With r2SCAN molecular dynamics, we obtain for the recoil ejection of SiF from the surface of (100) face of silicon, 2×1 reconstructed and covered with one hydrogen per dimer atom, after 1.7 hydrogen atoms per square nanometer are swapped for fluorine (one run with SiF recoiling as a unit at an initial 8.683 eV along the outward normal, bound to the surface by 3 Si–Si bonds, its Si starting 1.51 Å below the uppermost atom, 1.18 nm² supercell at 0 K) a backward pull on the SiF unit 101.8 fs into the trajectory of 0.90 eV/Å and a backward pull on the SiF unit 128.8 fs into the trajectory of 0.47 eV/Å.